Calculated properties

Within r²SCAN, monoclinic Pb2TiO(SeO3)2ClF (space group #4) (remark: signs depend on the cell's orientation) is found to have a piezoelectric modulus d14 of -9.5 pC/N, a piezoelectric modulus d16 of -1.1 pC/N, a piezoelectric modulus d21 of 9.8 pC/N, a piezoelectric modulus d22 of -17.7 pC/N, a piezoelectric modulus d23 of -8.1 pC/N and a piezoelectric modulus d25 of -9.6 pC/N.
orthorhombic ordered Mg0.5Zn0.5Se (space group #31) was studied in r2SCAN+rVV10 and r2SCAN (remark: signs depend on the cell's orientation), where its piezoelectric modulus d15 equals 5.7 pC/N, its piezoelectric modulus d24 equals 6.3 pC/N, its piezoelectric modulus d31 equals 2.0 pC/N, its piezoelectric modulus d32 equals 3.1 pC/N and its piezoelectric modulus d33 equals -5.1 pC/N.
Cu2CdSiSe2S2 (space group Fmm2) was studied in r²SCAN (remark: signs depend on the cell's orientation), where its piezoelectric modulus d15 equals -5.5 pC/N, its piezoelectric modulus d24 equals 7.7 pC/N, its piezoelectric modulus d31 equals -2.2 pC/N, its piezoelectric modulus d32 equals 1.4 pC/N and its piezoelectric modulus d33 equals 2.3 pC/N.
Within r²SCAN, monoclinic CaLa2B10O19 (space group #5) (remark: signs depend on the cell's orientation) is found to have a piezoelectric modulus d14 of 9.6 pC/N, a piezoelectric modulus d16 of -1.6 pC/N, a piezoelectric modulus d21 of -0.7 pC/N, a piezoelectric modulus d22 of -1.0 pC/N, a piezoelectric modulus d23 of -0.7 pC/N and a piezoelectric modulus d25 of 2.2 pC/N.
Within r²SCAN, triclinic Lu3Y13O24 (space group #1) (remark: signs depend on the cell's orientation) is found to have a piezoelectric modulus d21 of 0.0 pC/N, a piezoelectric modulus d22 of -0.1 pC/N, a piezoelectric modulus d23 of 0.1 pC/N, a piezoelectric modulus d24 of 0.1 pC/N, a piezoelectric modulus d25 of 0.1 pC/N and a piezoelectric modulus d26 of 0.1 pC/N.
Within r²SCAN, Ca2YBiO6 (space group R3) (remark: signs depend on the cell's orientation) is found to have a piezoelectric modulus d11 of -0.2 pC/N, a piezoelectric modulus d14 of 0.4 pC/N, a piezoelectric modulus d15 of 5.3 pC/N, a piezoelectric modulus d22 of 0.3 pC/N, a piezoelectric modulus d31 of -2.0 pC/N and a piezoelectric modulus d33 of 7.0 pC/N.
Within r2SCAN+rVV10 and r2SCAN, orthorhombic CsDySiS4 (space group #19) (remark: signs depend on the cell's orientation) is found to have a piezoelectric modulus d14 of 0.1 pC/N, a piezoelectric modulus d25 of 2.8 pC/N and a piezoelectric modulus d36 of -2.1 pC/N.
Within r²SCAN, cubic Sn2ClF3 (space group #198) (remark: signs depend on the cell's orientation) is found to have a piezoelectric modulus d14 of -37.5 pC/N.